* gas-phase dissociation Zr(NMe2)4 → Zr(NMe2)3 + NMe2: B2GP-PLYP-D3(BJ)//ωB97X-D3(BJ) (remark: not checked against measurements) dissociation energy at 0 K 3.88 eV
* θ-aluminium oxide, V_Al center, charge -1, spin 1, on the Al site with 4 O at a mean 1.77 Å, about C2h symmetry, nucleus: O with 2 Al at 1.89 Å, with the most spin, mean of 2 alike: HSE ¹⁷O principal hyperfine coupling constant (smallest in magnitude) 41.6 MHz, oxygen-17 hyperfine interaction tensor eigenvalue with the middle absolute value 42.2 MHz, ¹⁷O principal hyperfine coupling constant (largest in magnitude) -158 MHz, core-polarization contribution to the ¹⁷O isotropic hyperfine coupling constant 55.7 MHz